Computed values

crystal	symmetry	system	lab value	theory	remark	calculated band gap Eg [eV]
MgCd3Ga5	Fmm2	-	-	HSEsol	-	0.00
pyrochlore Sn₂Bi₂O₇	-	uniaxial strain ε = +2% along [110]	unstrained Sn2Bi2O7 (phase not stated): optical gap = 2.75 eV (Tauc plot, hydrothermal powder, UV-vis diffuse reflectance)	revTPSS	-	2.64
SnGePb₈	Imm2	-	-	HSE06	-	0.00
Cu₃As₂O₈	P1̄	uniaxial strain ε = -0.75% along [100]	-	r²SCAN	not the ground state	0.83
CI₃F	Pnma	-	-	PBEsol0	-	3.55
NaSbO₃	Cmcm	-	NaSbO3 (ilmenite, R-3): band gap = 3.6 eV	LAK	-	1.90
GaAlIn₂Se₆	R3m	uniaxial strain ε = -1.5% along [112̄0]	-	rev-vdW-DF2	-	0.39
In₄MgLiSr₆	C2/m	uniaxial strain ε = -0.5% along [100]	-	HISS	-	0.00
C₁₀H₁₂N₂O₈S₂	P1̄	(001) in-plane biaxial strain of -2%	-	HSE06+D3	-	5.10
Mg4Sn4Te3SSe4	P1	-	-	HSE06	-	1.10
CoRu₂W	Pmm2	constrained to the NbRu₂Co lattice	-	r2SCAN+rVV10	-	0.00
TiVB6	Cm	-	-	r²SCAN	-	0.00
Sn₃TiSSe₇	P3m1	P = 3 GPa	-	HSE12	-	0.81
MgSnPb₃Te₅	R3m	uniaxial strain ε = -3% along [112̄0]	-	HSE06	-	0.77
Mg2Al2ZnS6	C2/m	-	-	BEEF-vdW	-	2.03
CdSeO₄	Pmn2₁	-	-	PBE0@PBE	-	4.76